First-principles data

compound & symmetry & functional & result \\
\hline
MoV12Ge3 & Pmmm & r²SCAN & ΔE_f -0.29 eV per atom \\
HfZr3Al8 & R3m & r²SCAN & ΔE_f -0.58 eV per atom \\
CrO3 & Pnma & r2SCAN+rVV10 & C44 9.8 GPa; C55 23.0 GPa; C66 14.1 GPa \\
NbMgEu2O6 & P21/c & r²SCAN & net spin moment 1.30 μB/atom \\
Sn5AgTe6 & C2/m & r2SCAN+rVV10 & ΔE_f -0.25 eV per atom \\
In2Ag2Mg & P-3m1 & r²SCAN & theoretical bandgap 0.00 eV \\
K3NaFe2O8 & P-3m1 & r2SCAN+U shifted to the HSE06 gap & n(0) 1.92; optical dielectric constant 3.68; n at 589 nm 2.01; birefringence in the long-wavelength limit 0.067; optical anisotropy Δn (589 nm) 0.075; Abbe's number 13 \\
PtPdGe2 & Pmc21 & r²SCAN & 400–700 nm absorption cross section per volume of a sphere in water in the small-particle limit 13 μm²/μm³; 700–1350 nm absorption cross section per volume of a sphere in water in the small-particle limit 5.6 μm²/μm³ \\